Simulation summary

According to PBE+D3(BJ), a 2D sheet of ordered AlTe0.5Se0.5 (R3m) (2 monolayers) (remark: doubtful) has an electron affinity of 3.7 eV.
At the r²SCAN level, a (100) slab of HfSiSe (P4/nmm) (d_slab = 3.6 Å) shows an electron affinity of 4.8 eV.
According to PBE, a (100) slab of α-RbAlF4 (P4/mbm) (d_slab = 10.4 Å) has an electron affinity of 1.4 eV.
At the PBEsol level, a (100) slab of CsCNO (Pnma) (d_slab = 11.7 Å) shows an electron affinity of 1.5 eV.
According to PBE, a (010) slab of HfGeN2O (Cc) (d_slab = 12.5 Å) has an electron affinity of 2.8 eV.
According to r2SCAN+D3(BJ), a 2D sheet of HfTiS2Se2 (P2/m) (2 monolayers) has an electron affinity of 5.7 eV.
At the rev-vdW-DF2 level, a 2D sheet of ordered Sn0.75Ge0.25Se (Cm) (2 monolayers) (remark: doubtful) shows an electron affinity of 3.8 eV.
According to PBEsol, a (11-20) slab of ordered AlP0.5As0.5 (R3m) (d_slab = 11.8 Å) has an electron affinity of 4.5 eV.
At the WC level, a (11-20) slab of ordered Mg0.4Zn0.6S (R3m) (d_slab = 3.9 Å) shows an electron affinity of 2.9 eV.
According to PBE+D3(BJ), a sheet of Bi2SSeTe (R3m) (1 layer) (remark: doubtful) has an electron affinity of 4.4 eV.
At the optB86b-vdW level, a (10-10) slab of Mg2SnS3 (P-3m1) (d_slab = 6.6 Å) shows an electron affinity of 3.7 eV.
At the PBE+D3(BJ) level, a 2D sheet of BiSbSe3 (R3m) (2 monolayers) (remark: doubtful) shows an electron affinity of 5.0 eV.
At the optB86b-vdW level, a 2D sheet of WMo2S6 (Cm) (2 monolayers) (remark: doubtful) shows an electron affinity of 4.2 eV.
At the PBEsol level, a (110) slab of GaSb (d_slab = 17.3 Å) shows an electron affinity of 4.1 eV. Experimentally, it has an electron affinity of 4.06 eV (single crystal, (110) face, photoelectric threshold minus gap).
According to PBE+D3(BJ), a (100) slab of Mg2Ge3O8 (C2/m) (d_slab = 9.7 Å) has an electron affinity of 2.3 eV.
At the HSE06 level, a 2D sheet of Bi4Sb2Se9 shows an electron affinity of 4.8 eV.
According to PBEsol, a (100) slab of ordered Mg0.25Zn0.75O (Imm2) (d_slab = 6.9 Å) has an electron affinity of 4.1 eV.
At the PBE level, a (110) slab of Pb2Sn4Se3Te3 (P2/m) (d_slab = 7.6 Å) shows an electron affinity of 4.4 eV.
At the HSE06@PBE level, the neutral S vacancy (V_{S}) in a sheet of H2Al2SO3 (32 atoms/cell) (remark: doubtful) shows an electron affinity of 1.0 eV.
At the HSE06@PBE level, a (11-20) slab of ordered Ca0.5Sr0.5F2 (R-3m) (d_slab = 4.0 Å) shows an electron affinity of 1.0 eV.
According to HSE06, a (11-20) slab of AlBN2 (P3m1) (d_slab = 4.3 Å) has an electron affinity of 2.6 eV.
According to HSE06, a (010) slab of Ge2BiSbTe5 (Cm) (d_slab = 12.1 Å) has an electron affinity of 3.9 eV.
According to PBE+D3, the (010) surface of SrCa3O4 (C2/m) (3.4 Å film) has an electron affinity of 1.3 eV.
At the HSE06@PBE level, a 2D sheet of Pb2SO shows an electron affinity of 2.8 eV.